Within HSE06 ΔSCF on r2SCAN+rVV10 geometries, a surface As atom (bonded to 3 In, and to Hf of the adsorbate; 0.2 Å below the adsorbate-free surface's top heavy atom) beside the adsorbed product of the step Hf(NMe2)4 → Hf(NMe2)3* + NMe2* on pristine InAs(110) (0.64 nm⁻² coverage) (remark: its lab check passed, but had no case like this; the product may have lower forms) is found to have a core-level As 3d5/2 binding-energy shift (relative to the substrate's own line) of -0.02 eV.

Within r2SCAN ΔSCF on r2SCAN+rVV10 geometries, a surface As atom (bonded to 3 Ga, and to C of the adsorbate; 0.4 Å below the adsorbate-free surface's top heavy atom) beside intact adsorbed hexafluoroacetylacetone (enol) on pristine GaAs(110) (0.74 nm⁻² coverage) (remark: its lab check passed, but had no case like this) is found to have a core-level As 3d5/2 binding-energy shift (relative to the substrate's own line) of 0.55 eV, an initial-state part of the As 3d5/2 shift (relative to the substrate's own line) of 0.29 eV and a final-state (screening) part of the As 3d5/2 shift (relative to the substrate's own line) of 0.26 eV.